Relaxed structures from a DFT study of AlH(CH3)2 adsorbed on Al-terminated γ-TiAl(110) precovered with 17.5 F per nm²

They can include metastable forms and reference structures, such as a clean host or a free molecule. Learned potentials proposed many of the starting structures, and made any amorphous part.

A slab (Al49C2F24H7Ti36), relaxed in rev-vdW-DF2 with the first 48 atoms held:
118
Lattice="12.1905 0 0 -4.0635 11.2331 0 0 0 27.5" pbc="T T F"
Al 0 1.404 6
Al 4.064 1.404 6
Al 8.127 1.404 6
Al 0 4.212 6
Al 4.064 4.212 6
Al 8.127 4.212 6
Al 0 7.021 6
Al 4.064 7.021 6
Al 8.127 7.021 6
Al 0 9.829 6
Al 4.064 9.829 6
Al 8.127 9.829 6
Ti 2.032 0 7.404
Ti 6.095 0 7.404
Ti 10.159 0 7.404
Ti 2.032 2.808 7.404
Ti 6.095 2.808 7.404
Ti 10.159 2.808 7.404
Ti -2.032 5.617 7.404
Ti 2.032 5.617 7.404
Ti 6.095 5.617 7.404
Ti -2.032 8.425 7.404
Ti 2.032 8.425 7.404
Ti 6.095 8.425 7.404
Al 0 1.404 8.808
Al 4.064 1.404 8.808
Al 8.127 1.404 8.808
Al 0 4.212 8.808
Al 4.064 4.212 8.808
Al 8.127 4.212 8.808
Al 0 7.021 8.808
Al 4.064 7.021 8.808
Al 8.127 7.021 8.808
Al 0 9.829 8.808
Al 4.064 9.829 8.808
Al 8.127 9.829 8.808
Ti 2.032 0 10.212
Ti 6.095 0 10.212
Ti 10.159 0 10.212
Ti 2.032 2.808 10.212
Ti 6.095 2.808 10.212
Ti 10.159 2.808 10.212
Ti -2.032 5.617 10.212
Ti 2.032 5.617 10.212
Ti 6.095 5.617 10.212
Ti -2.032 8.425 10.212
Ti 2.032 8.425 10.212
Ti 6.095 8.425 10.212
Al 8.161 1.393 11.534
Al -0.039 1.393 11.592
Al 4.062 1.413 11.58
Al 4.085 4.18 11.649
Al 8.12 4.229 11.586
Al 4.056 7 11.6
Al 8.096 7.055 11.618
Al 4.089 9.811 11.566
Al 8.083 9.812 11.603
Al -0.003 4.236 11.669
Al 0.029 6.988 11.689
Al 0.026 9.847 11.658
Ti 10.111 2.747 12.897
Ti 6.213 2.801 12.906
Ti 10.034 5.659 12.909
Ti 2.1 8.474 12.941
Ti 6.302 0.013 13.009
Ti 1.977 2.798 12.976
Ti 2.165 5.585 13.009
Ti 6.111 5.622 12.986
Ti 6.001 8.381 13.009
Ti -2.15 11.219 13.049
Ti 6.052 11.193 13.009
Ti -1.763 8.398 13.21
Al 4.112 1.333 14.131
Al -0.117 4.22 14.44
F -2.929 9.76 14.415
Al 0.034 10.028 14.362
F 1.276 1.375 14.528
F 6.901 1.383 14.498
F 10.229 4.267 14.522
F 9.438 6.929 14.55
F 2.785 9.81 14.538
F 1.882 7.04 14.609
F 2.578 4.023 14.813
Al 0.09 7.337 14.989
Al 11.621 1.407 15.096
Al 7.633 6.93 15.125
Al 8.7 1.446 15.166
Al 4.86 6.907 15.194
Al 4.591 9.804 15.177
Al 7.482 9.805 15.163
Al 6.886 4.154 15.301
F -0.038 5.607 15.593
F 3.968 2.147 15.758
F -0.001 3.029 15.79
F 7.975 2.888 16.03
F 8.039 5.387 16.019
F 3.994 8.284 16.012
F 12.165 0.005 16.13
F 3.829 5.709 16.059
F 8.148 8.371 16.103
F 8.123 0.026 16.165
Al 3.735 3.898 16.226
F 0.484 10.17 16.17
F 10.172 1.626 16.258
F 6.047 9.757 16.332
F 6.159 6.884 16.418
F 5.546 3.94 16.545
H 0.347 7.696 16.638
F 2.892 3.746 17.639
H -2.209 9.165 17.631
Al 0.374 9.109 17.661
H 2.68 10.042 18.293
H 2.706 8.274 18.399
C -1.424 9.321 18.384
C 2.088 9.163 18.594
H -1.561 10.337 18.79
H -1.618 8.618 19.209
H 1.939 9.227 19.683

A slab (Al49C2F24H7Ti36), relaxed in rev-vdW-DF2 with the first 48 atoms held:
118
Lattice="12.1905 0 0 -4.0635 11.2331 0 0 0 27.5" pbc="T T F"
Al 0 1.404 6
Al 4.064 1.404 6
Al 8.127 1.404 6
Al 0 4.212 6
Al 4.064 4.212 6
Al 8.127 4.212 6
Al 0 7.021 6
Al 4.064 7.021 6
Al 8.127 7.021 6
Al 0 9.829 6
Al 4.064 9.829 6
Al 8.127 9.829 6
Ti 2.032 0 7.404
Ti 6.095 0 7.404
Ti 10.159 0 7.404
Ti 2.032 2.808 7.404
Ti 6.095 2.808 7.404
Ti 10.159 2.808 7.404
Ti -2.032 5.617 7.404
Ti 2.032 5.617 7.404
Ti 6.095 5.617 7.404
Ti -2.032 8.425 7.404
Ti 2.032 8.425 7.404
Ti 6.095 8.425 7.404
Al 0 1.404 8.808
Al 4.064 1.404 8.808
Al 8.127 1.404 8.808
Al 0 4.212 8.808
Al 4.064 4.212 8.808
Al 8.127 4.212 8.808
Al 0 7.021 8.808
Al 4.064 7.021 8.808
Al 8.127 7.021 8.808
Al 0 9.829 8.808
Al 4.064 9.829 8.808
Al 8.127 9.829 8.808
Ti 2.032 0 10.212
Ti 6.095 0 10.212
Ti 10.159 0 10.212
Ti 2.032 2.808 10.212
Ti 6.095 2.808 10.212
Ti 10.159 2.808 10.212
Ti -2.032 5.617 10.212
Ti 2.032 5.617 10.212
Ti 6.095 5.617 10.212
Ti -2.032 8.425 10.212
Ti 2.032 8.425 10.212
Ti 6.095 8.425 10.212
Al -0.007 1.424 11.639
Al 4.065 1.366 11.638
Al 8.151 1.42 11.638
Al 4.074 4.241 11.594
Al 8.108 4.188 11.641
Al 4.112 7.021 11.59
Al 8.114 7.014 11.578
Al 4.101 9.816 11.603
Al 8.094 9.855 11.586
Al -0.013 4.245 11.668
Al -0.031 7.009 11.695
Al -0.012 9.798 11.661
Ti 2.054 2.829 12.867
Ti 5.98 2.88 12.942
Ti 2.138 5.642 12.928
Ti 2.16 8.352 12.939
Ti -2.099 11.216 12.94
Ti 2.109 11.163 12.853
Ti 9.991 5.593 13.016
Ti 6.115 5.681 13.002
Ti 6.157 8.417 13.041
Ti -2.213 8.455 12.958
Ti 10.267 2.8 13.087
Ti 6.048 11.218 13.056
Al -0.139 7.042 14.426
Al 0.104 9.848 14.404
F 6.455 1.275 14.49
F 1.862 4.219 14.527
Al 8.331 1.198 14.609
F 2.24 1.484 14.577
Al 4.063 1.611 14.599
Al 0.01 4.099 14.599
F 2.648 6.96 14.603
F -1.982 7.058 14.631
F 1.942 9.796 14.553
F -2.631 9.906 14.587
F 9.321 4.432 14.811
Al 4.473 6.998 15.076
Al 7.717 9.975 15.088
Al 5.19 4.145 15.242
Al 4.956 9.896 15.226
Al 7.229 7.155 15.273
Al 11.263 1.667 15.367
F 4.136 0.041 15.582
F 0.01 5.678 15.636
F -0.029 8.468 15.628
F 8.094 2.501 15.861
F 3.961 8.56 15.944
F 0.103 0.287 15.959
F 4.079 5.395 15.96
F 3.963 11.203 16.002
F 4.276 2.703 16.051
F 0.212 2.987 16.065
F 8.19 8.501 16.067
Al 8.204 4.253 16.183
F 8.196 6.025 16.335
F 5.862 7.079 16.444
F 6.262 10 16.444
F 6.452 4.185 16.631
F 10.381 1.734 16.99
H 9.109 4.031 17.539
H 7.583 1.352 18.43
Al 9.805 2.647 18.45
H -0.255 4.075 18.615
C 8.287 1.692 19.205
C -0.857 3.481 19.32
H 8.62 0.797 19.754
H -0.189 2.723 19.759
H 7.726 2.316 19.918
H -1.172 4.148 20.137

A slab (Al49C2F24H7Ti36), relaxed in rev-vdW-DF2 with the first 48 atoms held:
118
Lattice="12.1905 0 0 -4.0635 11.2331 0 0 0 27.5" pbc="T T F"
Al 0 1.404 6
Al 4.064 1.404 6
Al 8.127 1.404 6
Al 0 4.212 6
Al 4.064 4.212 6
Al 8.127 4.212 6
Al 0 7.021 6
Al 4.064 7.021 6
Al 8.127 7.021 6
Al 0 9.829 6
Al 4.064 9.829 6
Al 8.127 9.829 6
Ti 2.032 0 7.404
Ti 6.095 0 7.404
Ti 10.159 0 7.404
Ti 2.032 2.808 7.404
Ti 6.095 2.808 7.404
Ti 10.159 2.808 7.404
Ti -2.032 5.617 7.404
Ti 2.032 5.617 7.404
Ti 6.095 5.617 7.404
Ti -2.032 8.425 7.404
Ti 2.032 8.425 7.404
Ti 6.095 8.425 7.404
Al 0 1.404 8.808
Al 4.064 1.404 8.808
Al 8.127 1.404 8.808
Al 0 4.212 8.808
Al 4.064 4.212 8.808
Al 8.127 4.212 8.808
Al 0 7.021 8.808
Al 4.064 7.021 8.808
Al 8.127 7.021 8.808
Al 0 9.829 8.808
Al 4.064 9.829 8.808
Al 8.127 9.829 8.808
Ti 2.032 0 10.212
Ti 6.095 0 10.212
Ti 10.159 0 10.212
Ti 2.032 2.808 10.212
Ti 6.095 2.808 10.212
Ti 10.159 2.808 10.212
Ti -2.032 5.617 10.212
Ti 2.032 5.617 10.212
Ti 6.095 5.617 10.212
Ti -2.032 8.425 10.212
Ti 2.032 8.425 10.212
Ti 6.095 8.425 10.212
Al -0.046 1.41 11.585
Al 8.155 1.422 11.596
Al -0.034 4.206 11.62
Al 8.168 4.203 11.591
Al 8.128 7.033 11.595
Al 0.015 9.834 11.596
Al 4.093 9.846 11.565
Al 8.072 9.838 11.56
Al 4.088 1.387 11.703
Al -0.014 7.047 11.66
Al 4.079 6.971 11.66
Al 4.072 4.199 11.761
Ti 1.914 5.572 12.898
Ti 6.223 5.608 12.895
Ti 2.122 8.455 12.91
Ti 6.054 8.479 12.925
Ti 10.158 0.024 13.032
Ti 1.989 2.708 13.043
Ti 10.145 2.828 12.994
Ti -2.105 8.462 12.963
Ti 2.179 11.216 13.049
Ti 6.168 2.81 13.075
Ti 10.138 5.666 13.106
Ti -2.248 11.192 13.064
Al -0.016 9.868 14.174
Al 3.992 1.211 14.431
F 6.935 1.349 14.498
F 6.853 4.342 14.451
F 2.268 6.982 14.523
Al 4.128 6.957 14.516
F -2.956 9.823 14.54
F 1.144 1.384 14.562
F 1.787 4.346 14.618
F 5.984 6.916 14.56
F 2.782 9.794 14.554
Al 3.5 3.754 15.049
Al -0.618 7.218 15.04
F 5.079 2.835 15.12
Al 4.583 9.798 15.149
Al 8.701 1.406 15.203
Al 11.572 1.459 15.2
Al 8.613 4.319 15.165
Al -0.808 4.439 15.215
Al 8.931 7.006 15.24
Al 7.432 9.88 15.17
F 4.103 5.412 15.483
F 0.345 8.661 15.611
F 4.109 8.141 15.87
F 7.923 8.302 15.925
F -0.001 3.016 16.001
F 0.136 5.842 16
F 8.043 2.871 16.092
F 12.115 0.009 16.213
F 8.019 5.751 16.173
F 4.027 11.21 16.18
F 3.772 0.974 16.298
F 5.998 9.717 16.331
F 10.138 1.521 16.369
F 10.074 4.376 16.447
F -1.894 7.416 16.389
H 3.056 3.432 16.634
Al 3.495 2.101 17.712
H 5.948 2.914 17.748
H 1.299 0.811 18.113
C 5.222 2.559 18.494
C 1.849 1.607 18.634
H 1.163 2.464 18.734
H 5.672 1.685 18.993
H 5.12 3.344 19.26
H 2.064 1.246 19.653

A slab (Al49C2F24H7Ti36), relaxed in rev-vdW-DF2 with the first 48 atoms held:
118
Lattice="12.1905 0 0 -4.0635 11.2331 0 0 0 27.5" pbc="T T F"
Al 0 1.404 6
Al 4.064 1.404 6
Al 8.127 1.404 6
Al 0 4.212 6
Al 4.064 4.212 6
Al 8.127 4.212 6
Al 0 7.021 6
Al 4.064 7.021 6
Al 8.127 7.021 6
Al 0 9.829 6
Al 4.064 9.829 6
Al 8.127 9.829 6
Ti 2.032 0 7.404
Ti 6.095 0 7.404
Ti 10.159 0 7.404
Ti 2.032 2.808 7.404
Ti 6.095 2.808 7.404
Ti 10.159 2.808 7.404
Ti -2.032 5.617 7.404
Ti 2.032 5.617 7.404
Ti 6.095 5.617 7.404
Ti -2.032 8.425 7.404
Ti 2.032 8.425 7.404
Ti 6.095 8.425 7.404
Al 0 1.404 8.808
Al 4.064 1.404 8.808
Al 8.127 1.404 8.808
Al 0 4.212 8.808
Al 4.064 4.212 8.808
Al 8.127 4.212 8.808
Al 0 7.021 8.808
Al 4.064 7.021 8.808
Al 8.127 7.021 8.808
Al 0 9.829 8.808
Al 4.064 9.829 8.808
Al 8.127 9.829 8.808
Ti 2.032 0 10.212
Ti 6.095 0 10.212
Ti 10.159 0 10.212
Ti 2.032 2.808 10.212
Ti 6.095 2.808 10.212
Ti 10.159 2.808 10.212
Ti -2.032 5.617 10.212
Ti 2.032 5.617 10.212
Ti 6.095 5.617 10.212
Ti -2.032 8.425 10.212
Ti 2.032 8.425 10.212
Ti 6.095 8.425 10.212
Al -0.072 1.381 11.575
Al 8.109 1.419 11.558
Al -0.06 4.18 11.576
Al 8.144 4.234 11.585
Al -0.032 6.994 11.553
Al 4.038 7 11.628
Al 8.184 7.054 11.598
Al 0.036 9.843 11.591
Al 4.03 9.801 11.593
Al 8.18 9.841 11.595
Al 4.125 1.455 11.703
Al 4.096 4.214 11.712
Ti 1.909 8.325 12.899
Ti 2.088 11.211 12.9
Ti 2.238 0.023 13.02
Ti 9.916 0.014 13.001
Ti 1.971 2.831 13.021
Ti 6.23 2.808 13.049
Ti 10.047 2.797 12.99
Ti -2.017 5.619 12.993
Ti 1.821 5.591 13.036
Ti -1.888 8.458 13.008
Ti 6.236 5.66 13.057
Ti 5.947 8.465 13.055
F 7.13 9.907 14.138
F 0.912 1.365 14.159
Al 4.068 6.914 14.259
Al 3.993 4.355 14.393
F 7.005 7.128 14.417
F 6.799 1.229 14.49
F 1.15 4.178 14.528
F 6.903 4.273 14.537
F 1.289 7.027 14.549
F 2.294 9.745 14.472
Al 4.113 9.589 14.821
Al 3.684 1.442 14.883
F 4.971 2.75 14.983
Al 11.373 1.41 15.137
Al -3.35 9.878 15.115
Al -0.622 9.97 15.144
Al 8.563 1.17 15.203
Al -0.635 4.229 15.193
Al 8.674 4.176 15.198
Al -0.507 7.124 15.176
Al 8.777 7.077 15.153
F 4.551 0.06 15.791
F 3.75 8.019 15.77
F 12.146 0.017 15.978
F -0.07 2.734 16.105
F 8.036 2.694 16.078
H 3.551 4.474 16.073
F -0.006 5.651 16.145
F 8.141 5.676 16.12
F 8.14 8.535 16.086
F 0.165 8.614 16.054
F 3.928 10.873 16.117
F -1.967 7.164 16.321
F 10.01 1.192 16.36
F 10.109 4.173 16.358
F -1.947 10.089 16.376
F 2.963 2.001 16.469
Al 3.379 3.482 17.503
H 5.849 2.675 17.555
C 5.167 3.2 18.241
H 1.463 5.063 18.215
H 0.959 3.375 18.389
C 1.81 4.062 18.51
H 5.645 4.16 18.499
H 5.117 2.612 19.172
H 2.051 4.103 19.584

A slab (Al49C2F24H7Ti36), relaxed in rev-vdW-DF2 with the first 48 atoms held:
118
Lattice="12.1905 0 0 -4.0635 11.2331 0 0 0 27.5" pbc="T T F"
Al 0 1.404 6
Al 4.064 1.404 6
Al 8.127 1.404 6
Al 0 4.212 6
Al 4.064 4.212 6
Al 8.127 4.212 6
Al 0 7.021 6
Al 4.064 7.021 6
Al 8.127 7.021 6
Al 0 9.829 6
Al 4.064 9.829 6
Al 8.127 9.829 6
Ti 2.032 0 7.404
Ti 6.095 0 7.404
Ti 10.159 0 7.404
Ti 2.032 2.808 7.404
Ti 6.095 2.808 7.404
Ti 10.159 2.808 7.404
Ti -2.032 5.617 7.404
Ti 2.032 5.617 7.404
Ti 6.095 5.617 7.404
Ti -2.032 8.425 7.404
Ti 2.032 8.425 7.404
Ti 6.095 8.425 7.404
Al 0 1.404 8.808
Al 4.064 1.404 8.808
Al 8.127 1.404 8.808
Al 0 4.212 8.808
Al 4.064 4.212 8.808
Al 8.127 4.212 8.808
Al 0 7.021 8.808
Al 4.064 7.021 8.808
Al 8.127 7.021 8.808
Al 0 9.829 8.808
Al 4.064 9.829 8.808
Al 8.127 9.829 8.808
Ti 2.032 0 10.212
Ti 6.095 0 10.212
Ti 10.159 0 10.212
Ti 2.032 2.808 10.212
Ti 6.095 2.808 10.212
Ti 10.159 2.808 10.212
Ti -2.032 5.617 10.212
Ti 2.032 5.617 10.212
Ti 6.095 5.617 10.212
Ti -2.032 8.425 10.212
Ti 2.032 8.425 10.212
Ti 6.095 8.425 10.212
Al 0 1.403 11.598
Al 4.058 1.365 11.644
Al 8.179 1.429 11.629
Al 4.06 4.213 11.604
Al 8.08 4.181 11.629
Al 0.003 4.255 11.633
Al 4.1 7.017 11.581
Al 8.093 7.008 11.608
Al 8.085 9.823 11.588
Al 4.102 9.852 11.611
Al -0.005 7.036 11.685
Al 0.001 9.821 11.686
Ti 2.026 2.807 12.841
Ti 6.181 0.006 12.919
Ti 2.128 5.647 12.919
Ti 10.066 5.609 12.919
Ti 2.186 8.407 12.934
Ti -2.155 11.204 12.93
Ti 6.065 8.416 13.005
Ti -2.182 8.46 12.955
Ti 5.893 2.839 13.073
Ti 10.351 2.79 13.055
Ti 6.097 5.62 13.06
Ti 6.16 11.232 13.113
F 6.88 1.311 14.434
Al -0.125 7.005 14.424
Al 0.12 9.823 14.415
F 2.2 1.426 14.531
F 1.852 4.188 14.517
F 9.394 4.306 14.454
F -1.959 7.016 14.593
F 2.594 7.006 14.573
F 1.96 9.836 14.582
F -2.608 9.874 14.6
Al 4.03 1.578 14.668
Al 0.024 4.029 14.668
Al 8.677 1.304 15.118
Al 7.594 4.313 15.11
Al 4.433 6.96 15.096
Al 7.745 9.947 15.119
Al 7.199 7.014 15.238
Al 11.437 1.489 15.271
Al 4.843 4.051 15.285
Al 4.975 9.827 15.258
F -0.006 5.62 15.627
F 0.03 8.407 15.609
F 0.009 11.215 15.608
F 8.128 2.808 15.939
F 8.204 8.342 15.92
F 3.889 5.429 15.981
F 3.955 8.512 15.972
F 3.873 2.706 16.127
F 0.19 2.874 16.086
F 8.166 5.733 16.113
F 4.019 11.126 16.118
F 0.218 0.169 16.196
F 10.094 1.478 16.444
F 5.851 6.997 16.42
F 6.323 9.835 16.434
F 6.173 4.146 16.456
H -2.139 9.032 17.549
H -0.863 10.248 17.832
H 2.184 2.192 18.079
C -1.806 9.838 18.222
Al -3.17 11.218 18.561
C 1.44 1.852 18.817
H 0.597 2.559 18.802
H 7.555 10.747 18.99
H -1.564 9.346 19.181
H 1.918 1.948 19.808

A slab (Al49C2F24H7Ti36), relaxed in rev-vdW-DF2 with the first 48 atoms held:
118
Lattice="12.1905 0 0 -4.0635 11.2331 0 0 0 27.5" pbc="T T F"
Al 0 1.404 6
Al 4.064 1.404 6
Al 8.127 1.404 6
Al 0 4.212 6
Al 4.064 4.212 6
Al 8.127 4.212 6
Al 0 7.021 6
Al 4.064 7.021 6
Al 8.127 7.021 6
Al 0 9.829 6
Al 4.064 9.829 6
Al 8.127 9.829 6
Ti 2.032 0 7.404
Ti 6.095 0 7.404
Ti 10.159 0 7.404
Ti 2.032 2.808 7.404
Ti 6.095 2.808 7.404
Ti 10.159 2.808 7.404
Ti -2.032 5.617 7.404
Ti 2.032 5.617 7.404
Ti 6.095 5.617 7.404
Ti -2.032 8.425 7.404
Ti 2.032 8.425 7.404
Ti 6.095 8.425 7.404
Al 0 1.404 8.808
Al 4.064 1.404 8.808
Al 8.127 1.404 8.808
Al 0 4.212 8.808
Al 4.064 4.212 8.808
Al 8.127 4.212 8.808
Al 0 7.021 8.808
Al 4.064 7.021 8.808
Al 8.127 7.021 8.808
Al 0 9.829 8.808
Al 4.064 9.829 8.808
Al 8.127 9.829 8.808
Ti 2.032 0 10.212
Ti 6.095 0 10.212
Ti 10.159 0 10.212
Ti 2.032 2.808 10.212
Ti 6.095 2.808 10.212
Ti 10.159 2.808 10.212
Ti -2.032 5.617 10.212
Ti 2.032 5.617 10.212
Ti 6.095 5.617 10.212
Ti -2.032 8.425 10.212
Ti 2.032 8.425 10.212
Ti 6.095 8.425 10.212
Al 0 1.403 11.598
Al 4.057 1.365 11.643
Al 8.179 1.429 11.628
Al 4.06 4.213 11.604
Al 8.081 4.18 11.628
Al 0.003 4.255 11.633
Al 4.1 7.017 11.581
Al 8.093 7.008 11.608
Al 8.085 9.823 11.588
Al 4.102 9.852 11.611
Al -0.004 7.036 11.685
Al 0.001 9.821 11.686
Ti 2.026 2.807 12.841
Ti 6.181 0.006 12.92
Ti 2.128 5.647 12.919
Ti 10.066 5.608 12.918
Ti 2.185 8.407 12.934
Ti -2.154 11.204 12.929
Ti 6.063 8.416 13.002
Ti -2.18 8.459 12.954
Ti 5.896 2.837 13.07
Ti 10.352 2.789 13.056
Ti 6.097 5.618 13.059
Ti 6.162 11.231 13.113
F 6.882 1.309 14.435
Al -0.124 7.004 14.425
Al 0.12 9.822 14.416
F 2.202 1.426 14.53
F 1.852 4.188 14.517
F 9.395 4.304 14.452
F -1.958 7.014 14.591
F 2.593 7.006 14.573
F 1.96 9.835 14.582
F -2.605 9.874 14.6
Al 4.032 1.574 14.665
Al 0.025 4.027 14.671
Al 8.678 1.303 15.119
Al 7.596 4.311 15.108
Al 4.433 6.959 15.095
Al 7.747 9.948 15.117
Al 7.198 7.008 15.234
Al 11.439 1.488 15.272
Al 4.845 4.051 15.281
Al 4.979 9.826 15.259
F -0.005 5.619 15.628
F 0.029 8.407 15.61
F 0.006 11.213 15.611
F 8.13 2.807 15.939
F 8.203 8.339 15.909
F 3.89 5.428 15.979
F 3.957 8.511 15.972
F 3.878 2.705 16.121
F 0.191 2.873 16.09
F 8.168 5.731 16.111
F 4.022 11.124 16.119
F 0.221 0.168 16.197
F 10.096 1.477 16.444
F 5.852 6.996 16.418
F 6.327 9.832 16.434
F 6.174 4.144 16.453
H -2.265 8.939 17.636
H -0.938 10.126 17.781
H 2.281 2.124 18.027
C -1.875 9.773 18.24
Al -3.17 11.222 18.561
C 1.542 1.828 18.787
H 0.737 2.577 18.789
H 7.535 10.836 19.002
H -1.599 9.335 19.216
H 2.052 1.905 19.763

A slab (Al48F24Ti36), relaxed in rev-vdW-DF2 with the first 48 atoms held:
108
Lattice="12.1905 0 0 -4.0635 11.2331 0 0 0 27.5" pbc="T T F"
Al 0 1.404 6
Al 4.064 1.404 6
Al 8.127 1.404 6
Al 0 4.212 6
Al 4.064 4.212 6
Al 8.127 4.212 6
Al 0 7.021 6
Al 4.064 7.021 6
Al 8.127 7.021 6
Al 0 9.829 6
Al 4.064 9.829 6
Al 8.127 9.829 6
Ti 2.032 0 7.404
Ti 6.095 0 7.404
Ti 10.159 0 7.404
Ti 2.032 2.808 7.404
Ti 6.095 2.808 7.404
Ti 10.159 2.808 7.404
Ti -2.032 5.617 7.404
Ti 2.032 5.617 7.404
Ti 6.095 5.617 7.404
Ti -2.032 8.425 7.404
Ti 2.032 8.425 7.404
Ti 6.095 8.425 7.404
Al 0 1.404 8.808
Al 4.064 1.404 8.808
Al 8.127 1.404 8.808
Al 0 4.212 8.808
Al 4.064 4.212 8.808
Al 8.127 4.212 8.808
Al 0 7.021 8.808
Al 4.064 7.021 8.808
Al 8.127 7.021 8.808
Al 0 9.829 8.808
Al 4.064 9.829 8.808
Al 8.127 9.829 8.808
Ti 2.032 0 10.212
Ti 6.095 0 10.212
Ti 10.159 0 10.212
Ti 2.032 2.808 10.212
Ti 6.095 2.808 10.212
Ti 10.159 2.808 10.212
Ti -2.032 5.617 10.212
Ti 2.032 5.617 10.212
Ti 6.095 5.617 10.212
Ti -2.032 8.425 10.212
Ti 2.032 8.425 10.212
Ti 6.095 8.425 10.212
Al 0.004 1.399 11.602
Al 4.059 1.366 11.639
Al 8.175 1.435 11.628
Al 4.06 4.217 11.603
Al 8.079 4.182 11.629
Al 0.004 4.252 11.639
Al 4.104 7.021 11.584
Al 8.092 7.005 11.607
Al 4.098 9.845 11.606
Al 8.086 9.829 11.584
Al -0.004 7.034 11.682
Al 0.004 9.816 11.681
Ti 2.031 2.808 12.841
Ti 6.18 0.006 12.916
Ti 10.073 5.612 12.916
Ti 2.134 5.652 12.924
Ti -2.184 8.448 12.943
Ti 2.185 8.403 12.943
Ti -2.132 11.2 12.924
Ti 6.094 8.427 13.029
Ti 5.883 2.841 13.075
Ti 10.372 2.774 13.075
Ti 6.092 5.624 13.067
Ti 6.099 11.227 13.066
F 6.866 1.312 14.436
F 9.39 4.306 14.436
Al -0.122 7.018 14.412
Al 0.121 9.833 14.413
F 2.204 1.427 14.525
F 1.86 4.19 14.524
F -1.959 7.015 14.59
F 2.614 7.009 14.579
F -2.616 9.842 14.579
F 1.959 9.837 14.59
Al 4.029 1.574 14.683
Al 0.034 4.043 14.683
Al 8.667 1.304 15.099
Al 7.588 4.316 15.098
Al 4.449 6.957 15.108
Al 7.741 9.894 15.108
Al 11.417 1.564 15.288
Al 4.838 4.056 15.288
Al 7.218 7.027 15.252
Al 4.971 9.821 15.252
F 0.004 5.641 15.629
F 0.001 8.425 15.613
F -0.006 11.209 15.63
F 8.127 2.81 15.926
F 0.168 0.183 16.005
F 3.894 5.433 16.005
F 8.222 8.342 15.992
F 3.966 8.508 15.993
F 3.867 2.709 16.137
F 0.198 2.909 16.139
F 8.174 5.726 16.111
F 4.017 11.126 16.108
F 5.867 6.996 16.434
F 6.322 9.855 16.435
F 10.081 1.476 16.456
F 6.172 4.141 16.456
